{"compound": "triclinic YInGeSiO7", "space_group": "P1", "system": "(001) plane strained biaxially by +2%", "method": "DFT (PBE)", "lattice constant a [Å]": 4.962, "lattice constant b [Å]": 5.732, "lattice constant c [Å]": 5.607, "density [g/cm³]": 4.606, "mean distance to the nearest neighbour [Å]": 1.797, "shortest distance from Ge to its first shell of neighbours [Å]": 1.762}